crystal	space group	case	lab value	theory	remark	result
orthorhombic Au₂O₃(010)/orthorhombic OsAs₂(010)	-	-	-	r²SCAN+rVV10	-	work per unit area to separate the interface into two free surfaces 2.67 J/m2; shortest nearest-neighbour distance across the interface 1.89 Å; interface dipole barrier 1.05 eV
P63/mmc Dy(10-11) on I-42d AgAlSe2(101)	-	-	-	r²SCAN+rVV10 with HSE06 band edges	this method failed a lab check: a barrier's change between two metals on one substrate; 4f levels left out	n-type SBH 0.448 eV; p-type SBH 1.86 eV
P63/mcm Mn5Ge3(0001) on P42/nmc HfO2(101)	-	-	-	r²SCAN+rVV10 with HSE06 band edges	this method failed a lab check: a barrier's change between two metals on one substrate	n-type SBH 1.76 eV; p-type SBH 4.54 eV
post-perovskite CaPtO₃(010) on hexagonal WS₂(0001)	-	-	-	r²SCAN+rVV10 with HSE06 band edges	-	valence-band edge of CaPtO₃ above that of WS₂ 0.130 eV; conduction-band edge of CaPtO₃ above that of WS₂ 1.73 eV
B1 niobium(IV) carbide	-	-	density = 7.82 g/cm³ (face-centred cubic), cohesive energy = 8.16 eV per atom (NaCl type)	r²SCAN	-	ρ 7.74 g/cm³; ΔE vs. competing phases 8 meV atom⁻¹; cohesive energy (E_coh) 7.65 eV atom⁻¹; electronic density of states at the Fermi level N(E_F) 0.35 per eV per atom
KTaO3/KTa0.5Sb0.5O3 on GdScO3(001)	-	-	-	a dielectric-dependent hybrid + spin-orbit coupling	this method failed a lab check: barrier for electrons	conduction-band edge of KTa₀.₅Sb₀.₅O₃ above that of KTaO₃ 1.02 eV
B1 LiF(100)/cubic RbCl(100)	-	-	-	r²SCAN+rVV10	-	work per unit area to separate the interface into two free surfaces 0.235 J/m2; shortest nearest-neighbour distance across the interface 2.61 Å; interface dipole barrier -0.308 eV
Fm-3m Pb(100) on Pnma SrH2(100)	-	-	-	r²SCAN+rVV10 with HSE06 band edges	this method failed a lab check: a barrier's change between two metals on one substrate	n-type SBH 1.80 eV; p-type SBH 2.41 eV
W(110) on N-ended Ti3AlN(001) (antiperovskite structure)	-	-	-	r²SCAN+rVV10	-	reversible work per unit area to separate the interface into two free surfaces 3.96 J/m2; work of adhesion (capped at twice the metal surface energy) 3.96 J/m2; contact angle θ 89.3 deg; interfacial separation 2.18 Å
body-centered cubic Li(110)/TaN(112̄0) [P6̄m2], coincidence cell 2	-	-	-	r²SCAN+rVV10	-	work per unit area to separate the interface into two free surfaces 2.35 J/m2; shortest nearest-neighbour distance across the interface 1.91 Å; contact potential -1.45 eV
orthorhombic V₂B₃(010)/orthorhombic Ba₂ZnAs₂(010)	-	-	-	r²SCAN+rVV10	this method failed a lab check: work of separation	work per unit area to separate the interface into two free surfaces 1.38 J/m2
P63/mmc NbSe2(0001) on Fm-3m HfO2(111), fit 2	-	-	-	r²SCAN+rVV10	this method failed a lab check: work of separation	work per unit area to separate the interface into two free surfaces 0.333 J/m2
Ga2GeO5	Pnnm	-	-	DD-r²SCANH with spin-orbit coupling	-	DD-r2SCANH minimum direct gap minus fundamental gap 0.00 eV
face-centered cubic Au(100)/rhombohedral NaN₃(011̄2) interface	-	-	-	r²SCAN+rVV10 with HSE06 band edges	this method failed a lab check: a barrier's change between two metals on one substrate	n-type SBH 3.49 eV; p-type SBH 1.74 eV
Fm-3m Al(111) on Pm-3n Nb3Au(110), fit 4	-	-	-	r²SCAN+rVV10	-	work per unit area to separate the interface into two free surfaces 3.89 J/m2; shortest nearest-neighbour distance across the interface 2.47 Å; contact potential -0.270 eV
ZnₓCd₁₋ₓSe (x = 0.375)/Cd₀.₄₃₇₅Mg₀.₅₆₂₅S₀.₀₆₂₅Se₀.₉₃₇₅ interface, (001) orientation, at the in-plane lattice constant of InP	-	-	-	HSE06 + spin-orbit coupling	-	conduction-band edge of Cd₀.₄₃₇₅Mg₀.₅₆₂₅S₀.₀₆₂₅Se₀.₉₃₇₅ above that of Zn₀.₃₇₅Cd₀.₆₂₅Se 0.435 eV; valence-band edge of Zn₀.₃₇₅Cd₀.₆₂₅Se above that of Cd₀.₄₃₇₅Mg₀.₅₆₂₅S₀.₀₆₂₅Se₀.₉₃₇₅ 0.426 eV; calculated energy gap of Zn₀.₃₇₅Cd₀.₆₂₅Se 1.62 eV; calculated energy gap of Cd₀.₄₃₇₅Mg₀.₅₆₂₅S₀.₀₆₂₅Se₀.₉₃₇₅ 2.48 eV
rhombohedral ScCl₃(0001)/trigonal SnSe₂(0001)	-	-	-	r²SCAN+rVV10	-	work per unit area to separate the interface into two free surfaces 0.205 J/m2; shortest nearest-neighbour distance across the interface 3.78 Å; interface dipole barrier -0.0383 eV
Ta₂Ga intermetallic	I4/mcm	-	-	r²SCAN	-	ΔE_f -0.31 eV atom⁻¹
hexagonal MoTe₂(0001)/monoclinic ZnV₂O₆(201)	-	-	-	r²SCAN+rVV10	-	work per unit area to separate the interface into two free surfaces 0.297 J/m2; shortest nearest-neighbour distance across the interface 3.02 Å; interface dipole barrier -1.24 eV
Ge/Si₁₋ₓGeₓ (x = 0.65625) interface, (001) orientation, at the in-plane lattice constant of Si₀.₇₅Ge₀.₂₅	-	-	-	HSE06 + spin-orbit coupling	-	conduction-band edge of Si₀.₃₄₃₇₅Ge₀.₆₅₆₂₅ above that of Ge -0.155 eV; valence-band edge of Ge above that of Si₀.₃₄₃₇₅Ge₀.₆₅₆₂₅ 0.361 eV; calculated energy gap of Ge 0.583 eV; calculated energy gap of Si₀.₃₄₃₇₅Ge₀.₆₅₆₂₅ 0.789 eV
α-Ga(111)/hexagonal Ru(101̄1), coincidence cell 2	-	-	-	r²SCAN+rVV10	-	work per unit area to separate the interface into two free surfaces 4.32 J/m2; shortest nearest-neighbour distance across the interface 2.57 Å; contact potential -0.708 eV
orthorhombic BaI₂(100) on hexagonal ZnO(112̄0)	-	-	-	r²SCAN+rVV10 with HSE06 band edges	-	valence-band edge of BaI₂ above that of ZnO 0.602 eV; conduction-band edge of BaI₂ above that of ZnO 1.98 eV
trigonal V₆C₅(0001)/cubic CsH(111)	-	-	-	r²SCAN+rVV10	this method failed a lab check: work of separation	work per unit area to separate the interface into two free surfaces 0.387 J/m2
body-centered cubic Na(111)/antifluorite Ir₂P(111)	-	-	-	r²SCAN+rVV10	-	work per unit area to separate the interface into two free surfaces 1.60 J/m2; shortest nearest-neighbour distance across the interface 2.83 Å; contact potential -2.39 eV
face-centered cubic Ag(111)/hexagonal Sc₅Ge₃(0001)	-	-	-	r²SCAN+rVV10	-	work per unit area to separate the interface into two free surfaces 2.27 J/m2; shortest nearest-neighbour distance across the interface 2.62 Å; contact potential 1.93 eV
P63/mmc Hf(10-10) on P63/mmc LiO(10-10), fit 2	-	-	-	r²SCAN+rVV10	this method failed a lab check: work of separation	work per unit area to separate the interface into two free surfaces 5.53 J/m2
tetragonal Mo₅Si₃(110)/cubic YPt₃(110)	-	-	-	r²SCAN+rVV10	-	work per unit area to separate the interface into two free surfaces 4.44 J/m2; shortest nearest-neighbour distance across the interface 2.41 Å; contact potential -0.190 eV
GaPO4	C2221	(110) surface	-	r²SCAN	-	surface energy γ 1.00 J/m2
orthorhombic CaZrO₃(100) on cubic BP(110)	-	-	-	r²SCAN+rVV10 with HSE06 band edges	-	valence-band edge of CaZrO₃ above that of BP -3.47 eV; conduction-band edge of CaZrO₃ above that of BP 0.212 eV
tetragonal NbP(001)/tetragonal Si₃Ge(110) [diamond structure (100)] interface	-	-	-	r²SCAN+rVV10 with HSE06 band edges	this method failed a lab check: a barrier's change between two metals on one substrate	n-type SBH 0.406 eV; p-type SBH 0.419 eV
Fddd TiSi2(010) on P63/mmc SrCuAs(0001)	-	-	-	r²SCAN+rVV10 with HSE06 band edges	this method failed a lab check: a barrier's change between two metals on one substrate	n-type SBH 0.802 eV; p-type SBH -0.277 eV
anti-K2NiF4-type Ca₄P₂O(001) on monoclinic TaON(111̄)	-	-	-	r²SCAN+rVV10 with HSE06 band edges	-	valence-band edge of Ca₄P₂O above that of TaON 2.22 eV; conduction-band edge of Ca₄P₂O above that of TaON 1.18 eV